Relaxed structures from a DFT study of Rh(cyclo[CH2CH2CHCHCH2CHCHCH])(EtCp) adsorbed on Rh(100)

They can include metastable forms and reference structures, such as a clean host or a free molecule. Learned potentials proposed many of the starting structures, and made any amorphous part.

A slab (C15H20Rh126), relaxed in rev-vdW-DF2 with the first 75 atoms held:
161
Lattice="13.4753 0 0 0 13.4753 0 0 0 27.5" pbc="T T F"
Rh 0 0 6
Rh 2.695 0 6
Rh 5.39 0 6
Rh 8.085 0 6
Rh 10.78 0 6
Rh 0 2.695 6
Rh 2.695 2.695 6
Rh 5.39 2.695 6
Rh 8.085 2.695 6
Rh 10.78 2.695 6
Rh 0 5.39 6
Rh 2.695 5.39 6
Rh 5.39 5.39 6
Rh 8.085 5.39 6
Rh 10.78 5.39 6
Rh 0 8.085 6
Rh 2.695 8.085 6
Rh 5.39 8.085 6
Rh 8.085 8.085 6
Rh 10.78 8.085 6
Rh 0 10.78 6
Rh 2.695 10.78 6
Rh 5.39 10.78 6
Rh 8.085 10.78 6
Rh 10.78 10.78 6
Rh 1.348 1.348 7.906
Rh 4.043 1.348 7.906
Rh 6.738 1.348 7.906
Rh 9.433 1.348 7.906
Rh 12.128 1.348 7.906
Rh 1.348 4.043 7.906
Rh 4.043 4.043 7.906
Rh 6.738 4.043 7.906
Rh 9.433 4.043 7.906
Rh 12.128 4.043 7.906
Rh 1.348 6.738 7.906
Rh 4.043 6.738 7.906
Rh 6.738 6.738 7.906
Rh 9.433 6.738 7.906
Rh 12.128 6.738 7.906
Rh 1.348 9.433 7.906
Rh 4.043 9.433 7.906
Rh 6.738 9.433 7.906
Rh 9.433 9.433 7.906
Rh 12.128 9.433 7.906
Rh 1.348 12.128 7.906
Rh 4.043 12.128 7.906
Rh 6.738 12.128 7.906
Rh 9.433 12.128 7.906
Rh 12.128 12.128 7.906
Rh 0 0 9.811
Rh 2.695 0 9.811
Rh 5.39 0 9.811
Rh 8.085 0 9.811
Rh 10.78 0 9.811
Rh 0 2.695 9.811
Rh 2.695 2.695 9.811
Rh 5.39 2.695 9.811
Rh 8.085 2.695 9.811
Rh 10.78 2.695 9.811
Rh 0 5.39 9.811
Rh 2.695 5.39 9.811
Rh 5.39 5.39 9.811
Rh 8.085 5.39 9.811
Rh 10.78 5.39 9.811
Rh 0 8.085 9.811
Rh 2.695 8.085 9.811
Rh 5.39 8.085 9.811
Rh 8.085 8.085 9.811
Rh 10.78 8.085 9.811
Rh 0 10.78 9.811
Rh 2.695 10.78 9.811
Rh 5.39 10.78 9.811
Rh 8.085 10.78 9.811
Rh 10.78 10.78 9.811
Rh 1.335 1.343 11.718
Rh 6.746 1.349 11.71
Rh 9.434 1.347 11.722
Rh 12.115 1.345 11.719
Rh 4.041 1.367 11.742
Rh 9.429 4.048 11.727
Rh 12.131 4.044 11.73
Rh 1.344 6.733 11.734
Rh 4.041 6.711 11.744
Rh 6.746 6.733 11.732
Rh 9.437 6.738 11.724
Rh 12.128 6.739 11.722
Rh 1.347 9.438 11.731
Rh 4.043 9.447 11.723
Rh 6.743 9.435 11.732
Rh 9.435 9.435 11.727
Rh 12.128 9.434 11.723
Rh 1.347 12.132 11.732
Rh 4.035 12.14 11.723
Rh 6.744 12.129 11.713
Rh 9.437 12.126 11.724
Rh 12.125 12.127 11.724
Rh 1.367 4.057 11.761
Rh 4.045 4.059 11.81
Rh 6.722 4.051 11.752
Rh 8.096 2.69 13.545
Rh 13.426 2.699 13.543
Rh 8.105 8.09 13.548
Rh 13.459 8.091 13.549
Rh 2.693 10.799 13.55
Rh 5.392 10.808 13.542
Rh 5.413 13.455 13.525
Rh 13.458 13.455 13.54
Rh 2.71 0.032 13.625
Rh 8.088 0.002 13.552
Rh 10.776 0.002 13.554
Rh 2.573 2.641 13.627
Rh 5.457 2.66 13.592
Rh 10.766 2.695 13.553
Rh 8.105 5.395 13.559
Rh 10.784 5.392 13.559
Rh 13.468 5.407 13.56
Rh 2.707 8.107 13.565
Rh 5.38 8.105 13.559
Rh 10.783 8.084 13.555
Rh 0.003 10.775 13.553
Rh 8.086 10.786 13.55
Rh 10.783 10.781 13.555
Rh 5.447 5.473 13.75
Rh 2.679 5.461 13.76
Rh 4.04 3.867 15.357
H 0.855 1.918 15.516
C 3.377 7.921 15.542
C 1.959 2.069 15.628
C 4.87 7.911 15.581
C 2.707 0.81 15.661
H 5.925 1.842 15.672
C 5.27 6.486 15.739
C 2.906 6.539 15.752
H 2.841 8.755 16.018
H 5.279 9.978 16.039
H 2.103 13.405 15.957
H 4.654 13.421 15.98
C 4.963 2.051 16.185
C 4.069 5.751 16.234
H 6.244 6.287 16.202
H 1.919 6.387 16.2
H 6.678 8.907 16.21
C 4.077 0.822 16.34
H 1.586 4.035 16.333
C 5.592 8.974 16.393
C 2.329 3.235 16.458
C 5.026 3.107 17.128
H 5.98 3.643 17.21
H 4.063 5.539 17.317
H 3.919 0.635 17.422
C 2.64 2.97 17.948
C 5.306 8.844 17.897
H 4.231 8.937 18.11
H 2.309 1.951 18.203
C 4.12 3.165 18.332
H 5.646 7.869 18.279
H 5.834 9.63 18.457
H 2.017 3.647 18.553
H 4.259 4.136 18.833
H 4.437 2.407 19.073

A slab (C15H20Rh126), relaxed in rev-vdW-DF2 with the first 75 atoms held:
161
Lattice="13.4753 0 0 0 13.4753 0 0 0 27.5" pbc="T T F"
Rh 0 0 6
Rh 2.695 0 6
Rh 5.39 0 6
Rh 8.085 0 6
Rh 10.78 0 6
Rh 0 2.695 6
Rh 2.695 2.695 6
Rh 5.39 2.695 6
Rh 8.085 2.695 6
Rh 10.78 2.695 6
Rh 0 5.39 6
Rh 2.695 5.39 6
Rh 5.39 5.39 6
Rh 8.085 5.39 6
Rh 10.78 5.39 6
Rh 0 8.085 6
Rh 2.695 8.085 6
Rh 5.39 8.085 6
Rh 8.085 8.085 6
Rh 10.78 8.085 6
Rh 0 10.78 6
Rh 2.695 10.78 6
Rh 5.39 10.78 6
Rh 8.085 10.78 6
Rh 10.78 10.78 6
Rh 1.348 1.348 7.906
Rh 4.043 1.348 7.906
Rh 6.738 1.348 7.906
Rh 9.433 1.348 7.906
Rh 12.128 1.348 7.906
Rh 1.348 4.043 7.906
Rh 4.043 4.043 7.906
Rh 6.738 4.043 7.906
Rh 9.433 4.043 7.906
Rh 12.128 4.043 7.906
Rh 1.348 6.738 7.906
Rh 4.043 6.738 7.906
Rh 6.738 6.738 7.906
Rh 9.433 6.738 7.906
Rh 12.128 6.738 7.906
Rh 1.348 9.433 7.906
Rh 4.043 9.433 7.906
Rh 6.738 9.433 7.906
Rh 9.433 9.433 7.906
Rh 12.128 9.433 7.906
Rh 1.348 12.128 7.906
Rh 4.043 12.128 7.906
Rh 6.738 12.128 7.906
Rh 9.433 12.128 7.906
Rh 12.128 12.128 7.906
Rh 0 0 9.811
Rh 2.695 0 9.811
Rh 5.39 0 9.811
Rh 8.085 0 9.811
Rh 10.78 0 9.811
Rh 0 2.695 9.811
Rh 2.695 2.695 9.811
Rh 5.39 2.695 9.811
Rh 8.085 2.695 9.811
Rh 10.78 2.695 9.811
Rh 0 5.39 9.811
Rh 2.695 5.39 9.811
Rh 5.39 5.39 9.811
Rh 8.085 5.39 9.811
Rh 10.78 5.39 9.811
Rh 0 8.085 9.811
Rh 2.695 8.085 9.811
Rh 5.39 8.085 9.811
Rh 8.085 8.085 9.811
Rh 10.78 8.085 9.811
Rh 0 10.78 9.811
Rh 2.695 10.78 9.811
Rh 5.39 10.78 9.811
Rh 8.085 10.78 9.811
Rh 10.78 10.78 9.811
Rh 4.039 1.342 11.734
Rh 9.432 1.346 11.722
Rh 12.134 1.343 11.731
Rh 1.344 1.353 11.733
Rh 6.738 1.35 11.726
Rh 4.047 4.045 11.715
Rh 6.739 4.041 11.724
Rh 9.429 4.04 11.722
Rh 12.126 4.045 11.726
Rh 1.34 4.052 11.721
Rh 1.345 6.749 11.736
Rh 4.043 6.745 11.722
Rh 6.734 6.737 11.725
Rh 9.421 6.734 11.719
Rh 12.121 6.74 11.726
Rh 4.026 9.44 11.748
Rh 6.736 9.436 11.724
Rh 9.435 9.429 11.727
Rh 1.348 12.126 11.746
Rh 4.051 12.131 11.732
Rh 6.744 12.128 11.723
Rh 9.44 12.127 11.723
Rh 1.342 9.448 11.774
Rh 12.143 9.444 11.753
Rh 12.144 12.123 11.757
Rh 5.411 0.004 13.548
Rh 10.756 0.006 13.547
Rh 2.697 2.726 13.536
Rh 5.391 2.7 13.55
Rh 13.47 2.733 13.543
Rh 2.713 5.376 13.526
Rh 10.759 5.364 13.536
Rh 10.73 8.089 13.545
Rh 5.418 10.785 13.55
Rh 8.086 -0.001 13.554
Rh 2.703 0.052 13.613
Rh 8.087 2.693 13.554
Rh 10.78 2.69 13.552
Rh 0.007 5.425 13.626
Rh 5.391 5.392 13.555
Rh 8.079 5.39 13.554
Rh 13.372 8.028 13.636
Rh 2.726 8.056 13.589
Rh 5.395 8.082 13.551
Rh 8.069 8.085 13.553
Rh 2.746 10.795 13.644
Rh 8.093 10.782 13.557
Rh 10.773 10.789 13.555
Rh 13.436 0.087 13.671
Rh 0.041 10.82 13.716
H 11.58 7.272 15.478
Rh 1.321 9.215 15.454
C 2.353 12.126 15.508
C 2.187 0.105 15.646
C 12.686 7.416 15.599
C 1.004 11.482 15.587
C 0.731 0.359 15.681
C 13.417 6.143 15.663
C 0.019 12.585 15.665
H 3.16 7.151 15.763
H 1.875 5.265 16.019
H 12.794 5.279 15.963
H 3.208 11.658 16.011
H 0.323 1.279 16.107
H 12.49 12.447 16.065
H 4.173 0.697 16.219
H 2.989 2.009 16.224
C 2.197 7.365 16.256
H 12.322 9.383 16.308
C 1.297 6.142 16.374
C 3.13 0.941 16.483
C 13.048 8.568 16.451
H 0.907 10.769 16.482
C 2.252 8.422 17.201
H 3.219 8.928 17.318
H 1.112 5.944 17.45
C 13.315 8.288 17.945
C 2.901 0.728 17.987
H 13.024 7.251 18.173
H 1.874 0.994 18.277
H 3.07 13.151 18.264
C 1.301 8.54 18.368
H 12.646 8.927 18.544
H 3.594 1.348 18.574
H 1.401 9.553 18.792
H 1.597 7.845 19.177

A slab (C15H20Rh126), relaxed in rev-vdW-DF2 with the first 75 atoms held:
161
Lattice="13.4753 0 0 0 13.4753 0 0 0 27.5" pbc="T T F"
Rh 0 0 6
Rh 2.695 0 6
Rh 5.39 0 6
Rh 8.085 0 6
Rh 10.78 0 6
Rh 0 2.695 6
Rh 2.695 2.695 6
Rh 5.39 2.695 6
Rh 8.085 2.695 6
Rh 10.78 2.695 6
Rh 0 5.39 6
Rh 2.695 5.39 6
Rh 5.39 5.39 6
Rh 8.085 5.39 6
Rh 10.78 5.39 6
Rh 0 8.085 6
Rh 2.695 8.085 6
Rh 5.39 8.085 6
Rh 8.085 8.085 6
Rh 10.78 8.085 6
Rh 0 10.78 6
Rh 2.695 10.78 6
Rh 5.39 10.78 6
Rh 8.085 10.78 6
Rh 10.78 10.78 6
Rh 1.348 1.348 7.906
Rh 4.043 1.348 7.906
Rh 6.738 1.348 7.906
Rh 9.433 1.348 7.906
Rh 12.128 1.348 7.906
Rh 1.348 4.043 7.906
Rh 4.043 4.043 7.906
Rh 6.738 4.043 7.906
Rh 9.433 4.043 7.906
Rh 12.128 4.043 7.906
Rh 1.348 6.738 7.906
Rh 4.043 6.738 7.906
Rh 6.738 6.738 7.906
Rh 9.433 6.738 7.906
Rh 12.128 6.738 7.906
Rh 1.348 9.433 7.906
Rh 4.043 9.433 7.906
Rh 6.738 9.433 7.906
Rh 9.433 9.433 7.906
Rh 12.128 9.433 7.906
Rh 1.348 12.128 7.906
Rh 4.043 12.128 7.906
Rh 6.738 12.128 7.906
Rh 9.433 12.128 7.906
Rh 12.128 12.128 7.906
Rh 0 0 9.811
Rh 2.695 0 9.811
Rh 5.39 0 9.811
Rh 8.085 0 9.811
Rh 10.78 0 9.811
Rh 0 2.695 9.811
Rh 2.695 2.695 9.811
Rh 5.39 2.695 9.811
Rh 8.085 2.695 9.811
Rh 10.78 2.695 9.811
Rh 0 5.39 9.811
Rh 2.695 5.39 9.811
Rh 5.39 5.39 9.811
Rh 8.085 5.39 9.811
Rh 10.78 5.39 9.811
Rh 0 8.085 9.811
Rh 2.695 8.085 9.811
Rh 5.39 8.085 9.811
Rh 8.085 8.085 9.811
Rh 10.78 8.085 9.811
Rh 0 10.78 9.811
Rh 2.695 10.78 9.811
Rh 5.39 10.78 9.811
Rh 8.085 10.78 9.811
Rh 10.78 10.78 9.811
Rh 4.052 1.346 11.721
Rh 6.736 1.346 11.722
Rh 1.352 1.354 11.73
Rh 9.427 1.351 11.712
Rh 12.131 1.358 11.734
Rh 4.034 4.04 11.733
Rh 6.734 4.046 11.721
Rh 9.445 4.05 11.74
Rh 1.343 6.735 11.742
Rh 4.042 6.737 11.723
Rh 6.742 6.737 11.728
Rh 12.119 6.732 11.746
Rh 1.349 9.441 11.728
Rh 4.045 9.433 11.722
Rh 6.74 9.431 11.73
Rh 9.44 9.425 11.735
Rh 12.127 9.449 11.726
Rh 1.35 12.134 11.726
Rh 4.048 12.127 11.722
Rh 6.736 12.124 11.724
Rh 9.427 12.127 11.713
Rh 12.138 12.141 11.723
Rh 1.325 4.055 11.763
Rh 12.127 4.057 11.775
Rh 9.442 6.734 11.754
Rh 8.076 2.687 13.544
Rh 2.71 8.092 13.547
Rh 0.007 10.81 13.546
Rh 10.778 10.819 13.537
Rh 2.719 13.449 13.536
Rh 10.761 13.467 13.522
Rh 0.006 0.034 13.628
Rh 5.397 0 13.554
Rh 8.085 0.002 13.552
Rh 0.085 2.644 13.644
Rh 2.738 2.7 13.555
Rh 5.405 2.696 13.554
Rh 10.726 2.66 13.557
Rh 2.701 5.406 13.56
Rh 5.386 5.392 13.558
Rh 8.067 5.375 13.553
Rh 0 8.12 13.56
Rh 5.382 8.083 13.555
Rh 8.059 8.093 13.562
Rh 2.696 10.774 13.55
Rh 5.39 10.778 13.554
Rh 8.087 10.79 13.552
Rh 10.766 5.43 13.717
Rh 13.453 5.447 13.726
Rh 10.751 8.148 13.672
Rh 12.069 3.774 15.437
H 1.936 1.993 15.48
C 0.819 2.082 15.589
C 12.893 6.475 15.599
C 12.992 7.953 15.58
C 0.154 0.773 15.662
C 11.434 6.135 15.687
C 10.674 7.408 15.748
H 8.56 7.94 15.653
C 11.628 8.484 15.664
H 10.399 1.622 15.785
H 0.826 13.415 15.94
H 11.421 9.498 16.018
H 0.343 8.456 16.096
H 11.761 13.277 16.095
H 8.654 5.47 16.214
C 11.336 1.88 16.303
H 1.057 4.079 16.259
H 0.121 5.964 16.268
C 12.302 0.71 16.417
C 0.386 3.223 16.426
C 9.31 7.541 16.392
H 11.129 5.405 16.471
C 8.739 6.258 16.986
C 11.219 2.938 17.23
H 9.365 8.335 17.159
H 10.221 3.381 17.341
H 7.732 6.438 17.387
H 12.531 0.548 17.489
H 9.369 5.874 17.805
C 0.162 2.958 17.93
H 0.485 1.934 18.172
C 12.179 3.178 18.368
H 0.822 3.625 18.506
H 12.045 4.216 18.718
H 11.923 2.535 19.231

A slab (C15H20Rh126), relaxed in rev-vdW-DF2 with the first 75 atoms held:
161
Lattice="13.4753 0 0 0 13.4753 0 0 0 27.5" pbc="T T F"
Rh 0 0 6
Rh 2.695 0 6
Rh 5.39 0 6
Rh 8.085 0 6
Rh 10.78 0 6
Rh 0 2.695 6
Rh 2.695 2.695 6
Rh 5.39 2.695 6
Rh 8.085 2.695 6
Rh 10.78 2.695 6
Rh 0 5.39 6
Rh 2.695 5.39 6
Rh 5.39 5.39 6
Rh 8.085 5.39 6
Rh 10.78 5.39 6
Rh 0 8.085 6
Rh 2.695 8.085 6
Rh 5.39 8.085 6
Rh 8.085 8.085 6
Rh 10.78 8.085 6
Rh 0 10.78 6
Rh 2.695 10.78 6
Rh 5.39 10.78 6
Rh 8.085 10.78 6
Rh 10.78 10.78 6
Rh 1.348 1.348 7.906
Rh 4.043 1.348 7.906
Rh 6.738 1.348 7.906
Rh 9.433 1.348 7.906
Rh 12.128 1.348 7.906
Rh 1.348 4.043 7.906
Rh 4.043 4.043 7.906
Rh 6.738 4.043 7.906
Rh 9.433 4.043 7.906
Rh 12.128 4.043 7.906
Rh 1.348 6.738 7.906
Rh 4.043 6.738 7.906
Rh 6.738 6.738 7.906
Rh 9.433 6.738 7.906
Rh 12.128 6.738 7.906
Rh 1.348 9.433 7.906
Rh 4.043 9.433 7.906
Rh 6.738 9.433 7.906
Rh 9.433 9.433 7.906
Rh 12.128 9.433 7.906
Rh 1.348 12.128 7.906
Rh 4.043 12.128 7.906
Rh 6.738 12.128 7.906
Rh 9.433 12.128 7.906
Rh 12.128 12.128 7.906
Rh 0 0 9.811
Rh 2.695 0 9.811
Rh 5.39 0 9.811
Rh 8.085 0 9.811
Rh 10.78 0 9.811
Rh 0 2.695 9.811
Rh 2.695 2.695 9.811
Rh 5.39 2.695 9.811
Rh 8.085 2.695 9.811
Rh 10.78 2.695 9.811
Rh 0 5.39 9.811
Rh 2.695 5.39 9.811
Rh 5.39 5.39 9.811
Rh 8.085 5.39 9.811
Rh 10.78 5.39 9.811
Rh 0 8.085 9.811
Rh 2.695 8.085 9.811
Rh 5.39 8.085 9.811
Rh 8.085 8.085 9.811
Rh 10.78 8.085 9.811
Rh 0 10.78 9.811
Rh 2.695 10.78 9.811
Rh 5.39 10.78 9.811
Rh 8.085 10.78 9.811
Rh 10.78 10.78 9.811
Rh 4.043 1.346 11.722
Rh 6.734 1.347 11.724
Rh 1.351 1.353 11.733
Rh 9.425 1.353 11.732
Rh 12.13 1.375 11.744
Rh 4.04 4.04 11.729
Rh 6.741 4.037 11.727
Rh 1.36 6.741 11.719
Rh 4.055 6.74 11.719
Rh 6.735 6.738 11.721
Rh 9.423 6.736 11.709
Rh 12.129 6.718 11.742
Rh 1.348 9.429 11.732
Rh 4.045 9.434 11.724
Rh 6.733 9.435 11.724
Rh 9.427 9.432 11.713
Rh 12.136 9.42 11.723
Rh 1.348 12.122 11.731
Rh 4.043 12.126 11.723
Rh 6.735 12.125 11.727
Rh 9.427 12.126 11.732
Rh 12.128 12.114 11.722
Rh 1.328 4.029 11.761
Rh 9.448 4.035 11.752
Rh 12.124 4.027 11.811
Rh 2.745 5.386 13.541
Rh 8.073 5.396 13.545
Rh 2.711 8.104 13.541
Rh 10.756 8.107 13.525
Rh 0.002 10.762 13.55
Rh 10.779 10.753 13.541
Rh 2.712 13.47 13.548
Rh 8.065 13.471 13.548
Rh 5.387 0.001 13.555
Rh 2.703 2.678 13.559
Rh 5.387 2.693 13.559
Rh 8.065 2.69 13.559
Rh 0.123 5.445 13.631
Rh 5.403 5.39 13.553
Rh 10.711 5.426 13.592
Rh 5.394 8.083 13.554
Rh 8.082 8.083 13.552
Rh 13.458 8.054 13.625
Rh 2.692 10.785 13.553
Rh 5.387 10.78 13.555
Rh 8.084 10.775 13.55
Rh 10.791 13.454 13.56
Rh 13.464 13.454 13.564
Rh 0.017 2.625 13.76
Rh 10.722 2.61 13.75
Rh 12.126 4.216 15.351
C 12.802 0.166 15.542
H 1.82 6.176 15.53
C 11.309 0.168 15.582
C 0.717 6.024 15.64
H 10.221 6.235 15.647
C 10.903 1.591 15.739
C 13.439 7.278 15.663
C 13.268 1.549 15.751
H 11.484 8.135 15.957
H 0.56 8.162 15.962
H 10.908 11.574 16.037
H 13.342 12.81 16.019
H 0.778 1.706 16.2
H 9.928 1.787 16.202
C 12.1 2.333 16.232
C 11.183 6.029 16.164
H 9.505 12.64 16.211
C 12.061 7.263 16.325
H 1.093 4.062 16.357
C 10.592 12.577 16.393
C 0.345 4.858 16.471
C 11.114 4.974 17.108
H 10.162 4.434 17.18
H 12.105 2.547 17.314
H 12.205 7.454 17.409
C 10.879 12.705 17.897
C 0.014 5.126 17.956
H 11.955 12.617 18.108
H 0.335 6.149 18.211
H 10.536 0.203 18.282
C 12.006 4.924 18.323
H 10.356 11.916 18.456
H 0.634 4.456 18.571
H 11.866 3.954 18.825
H 11.676 5.683 19.058

A slab (C15H20Rh126), relaxed in rev-vdW-DF2 with the first 75 atoms held:
161
Lattice="13.4753 0 0 0 13.4753 0 0 0 27.5" pbc="T T F"
Rh 0 0 6
Rh 2.695 0 6
Rh 5.39 0 6
Rh 8.085 0 6
Rh 10.78 0 6
Rh 0 2.695 6
Rh 2.695 2.695 6
Rh 5.39 2.695 6
Rh 8.085 2.695 6
Rh 10.78 2.695 6
Rh 0 5.39 6
Rh 2.695 5.39 6
Rh 5.39 5.39 6
Rh 8.085 5.39 6
Rh 10.78 5.39 6
Rh 0 8.085 6
Rh 2.695 8.085 6
Rh 5.39 8.085 6
Rh 8.085 8.085 6
Rh 10.78 8.085 6
Rh 0 10.78 6
Rh 2.695 10.78 6
Rh 5.39 10.78 6
Rh 8.085 10.78 6
Rh 10.78 10.78 6
Rh 1.348 1.348 7.906
Rh 4.043 1.348 7.906
Rh 6.738 1.348 7.906
Rh 9.433 1.348 7.906
Rh 12.128 1.348 7.906
Rh 1.348 4.043 7.906
Rh 4.043 4.043 7.906
Rh 6.738 4.043 7.906
Rh 9.433 4.043 7.906
Rh 12.128 4.043 7.906
Rh 1.348 6.738 7.906
Rh 4.043 6.738 7.906
Rh 6.738 6.738 7.906
Rh 9.433 6.738 7.906
Rh 12.128 6.738 7.906
Rh 1.348 9.433 7.906
Rh 4.043 9.433 7.906
Rh 6.738 9.433 7.906
Rh 9.433 9.433 7.906
Rh 12.128 9.433 7.906
Rh 1.348 12.128 7.906
Rh 4.043 12.128 7.906
Rh 6.738 12.128 7.906
Rh 9.433 12.128 7.906
Rh 12.128 12.128 7.906
Rh 0 0 9.811
Rh 2.695 0 9.811
Rh 5.39 0 9.811
Rh 8.085 0 9.811
Rh 10.78 0 9.811
Rh 0 2.695 9.811
Rh 2.695 2.695 9.811
Rh 5.39 2.695 9.811
Rh 8.085 2.695 9.811
Rh 10.78 2.695 9.811
Rh 0 5.39 9.811
Rh 2.695 5.39 9.811
Rh 5.39 5.39 9.811
Rh 8.085 5.39 9.811
Rh 10.78 5.39 9.811
Rh 0 8.085 9.811
Rh 2.695 8.085 9.811
Rh 5.39 8.085 9.811
Rh 8.085 8.085 9.811
Rh 10.78 8.085 9.811
Rh 0 10.78 9.811
Rh 2.695 10.78 9.811
Rh 5.39 10.78 9.811
Rh 8.085 10.78 9.811
Rh 10.78 10.78 9.811
Rh 1.349 1.35 11.722
Rh 6.735 1.35 11.745
Rh 9.416 1.333 11.75
Rh 12.12 1.348 11.722
Rh 4.043 1.35 11.733
Rh 1.346 4.041 11.724
Rh 4.039 4.047 11.722
Rh 6.737 4.039 11.722
Rh 9.433 4.039 11.727
Rh 12.124 4.042 11.723
Rh 1.36 6.74 11.743
Rh 6.744 6.727 11.713
Rh 9.437 6.736 11.725
Rh 12.141 6.745 11.735
Rh 4.031 6.752 11.745
Rh 1.347 9.428 11.739
Rh 4.036 9.435 11.733
Rh 6.734 9.426 11.73
Rh 9.429 9.433 11.736
Rh 12.125 9.429 11.725
Rh 1.358 12.124 11.733
Rh 4.04 12.124 11.746
Rh 6.742 12.137 11.716
Rh 9.428 12.133 11.743
Rh 12.134 12.117 11.73
Rh 2.677 0.01 13.549
Rh 2.694 5.376 13.548
Rh 13.471 5.367 13.547
Rh 5.402 8.06 13.548
Rh 10.764 8.082 13.549
Rh 0.001 0.023 13.551
Rh 5.382 -0.001 13.595
Rh 10.807 0.002 13.551
Rh -0.001 2.692 13.552
Rh 2.694 2.693 13.558
Rh 5.38 2.725 13.551
Rh 8.084 2.72 13.552
Rh 10.78 2.696 13.555
Rh 5.39 5.396 13.551
Rh 8.083 5.392 13.556
Rh 10.777 5.386 13.555
Rh 13.41 8.034 13.609
Rh 8.078 8.065 13.55
Rh 2.629 10.767 13.645
Rh 5.432 10.803 13.608
Rh 8.071 10.782 13.589
Rh 10.783 10.768 13.55
Rh 13.43 10.833 13.584
Rh 8.105 0.017 13.694
Rh 2.665 8.109 13.697
H 0.22 8.368 15.401
C 1.371 8.567 15.362
C 1.62 10.04 15.415
H 0.628 10.647 15.429
Rh 4.244 9.49 15.498
C 7.503 11.239 15.584
C 6.018 11.396 15.551
C 5.736 12.859 15.596
C 7.022 0.07 15.694
C 8.096 12.585 15.723
H 10.181 12.165 16.012
H 7.115 1.089 16.074
H 4.009 6.881 16.112
H 7.936 10.393 16.133
H 4.854 13.24 16.123
H 1.704 6.608 16.163
H 2.828 11.623 16.218
H 9.727 0.379 16.305
H 5.467 10.774 16.334
C 1.967 7.643 16.441
C 2.619 10.552 16.384
C 3.481 7.743 16.535
C 9.398 12.813 16.452
H 1.485 7.832 17.418
C 4.213 8.541 17.44
H 5.238 8.213 17.652
C 2.425 10.26 17.887
H 1.478 9.721 18.039
C 9.267 12.518 17.955
H 8.978 11.471 18.131
H 2.316 11.217 18.421
H 8.506 13.164 18.418
C 3.604 9.468 18.466
H 10.224 12.697 18.465
H 4.387 10.166 18.805
H 3.295 8.9 19.364
